First-principles data

rhombohedral CuGePSe (space group R3m), (01-12) surface plane, PSe-terminated, with CuGe beneath by r2SCAN => work function 6.0 eV
monoclinic nickel cobalt chloride Ni2CoCl6 (space group C2/m) by r²SCAN+U+rVV10 => theoretical band gap Eg 3.1 eV
Sr5CaSe6 (space group C2/m), (131) surface, ending in Sr5CaSe6 over Sr5CaSe6, from the bulk band edges by r²SCAN+rVV10 => CBM depth below vacuum 2.2 eV
stannite Cu2ZnSiTe4 (space group I-42m), Tb on Cu's site, in the growth that favours it most by r²SCAN+rVV10 with HSE06 band edges (remark: further charges may be stable) => E_form at the VBM (q = +2) 2.04 eV, E_form at the VBM (q = +1) 2.50 eV, E_form at the VBM (q = 0) 3.06 eV
monoclinic Ba3P2Se8 (space group P21/c), substitutional F on the Se site (F_Se), Wyckoff position 4e at (0.12, 0.55, 0.15) by r²SCAN+rVV10 with HSE06 band edges => trap level Et − Ev (+/-) 1.19 eV, trap depth Ec − Et (+/-) 0.84 eV
orthorhombic Cu2CdSnSe2S2 (space group Fmm2), (100) surface plane, Cu2Se2-terminated, with CdSnS2 beneath by r2SCAN => work function 5.6 eV
Dy4MgRh (space group F-43m), (100) surface, ending in 2 Rh over 2 Dy by r2SCAN => work function 3.4 eV
rhombohedral zinc indium gallium oxide ZnInGaO4 (space group R3m), substitutional Gd on the Zn site (Gd_Zn) by HSE06 (remark: further charges may be stable; 4f levels left out) => trap level Et − Ev (+/0) 3.00 eV, trap depth Ec − Et (+/0) 0.03 eV
alpha-Ga4GeO8, H interstitial defect (H_i), in the growth limit that most favours this defect by r²SCAN with HSE06 band edges => E_form (EF at midgap) -0.02 eV
orthorhombic calcium scandium sulfide CaSc2S4 (space group Pnma), substitutional Co on the Sc site (Co_Sc), Wyckoff 4c, x = 0.09, y = 0.25, z = 0.9, in the chemical potential limit that most favors the defect by r²SCAN with HSE06 band edges => E_form (EF at midgap) 1.12 eV
spinel Cu2GeO4, (001) surface plane, terminated by a half-occupied layer of Cu, with 2 O beneath by r2SCAN => surface formation energy 1.2 J/m^2
monoclinic SnHPO4 (space group P21/c), O vacancy (V_O), Wyckoff position 4e at (0.49, 0.08, 0.77) by HSE06 (remark: further charges may be stable) => trap level Et − Ev (2+/0) 1.41 eV, trap depth Ec − Et (2+/0) 3.04 eV
LuAgAu3 (space group I4/m), random solid solution by r2SCAN => average lutetium–silver nearest-neighbour (NN) separation 3.02 angstrom, average lutetium–gold nearest-neighbour (NN) separation 2.96 angstrom, mean nearest-neighbour Ag–Ag distance 2.94 angstrom, average silver–gold nearest-neighbour (NN) separation 2.95 angstrom, mean nearest-neighbour Au–Au distance 2.99 angstrom
melilite-type Ca2ZnSi2O7, (101) surface plane, terminated by O (out of 3 O), with Ca, 2 O (out of 3 O) and Si beneath, from the bulk band edges by HSE06 => ionization energy 7.4 eV
monoclinic BeSiAsP (space group Cc), neutral P vacancy (V_P), P-rich regime by r2SCAN => defect formation energy 3.7 eV
hexagonal potassium hafnium hydride K2HfH6 (space group P-62m), substitutional Sc on the Hf site (Sc_Hf) by HSE06 => trap level Et − Ev (+/-) 2.38 eV, trap depth Ec − Et (+/-) 2.50 eV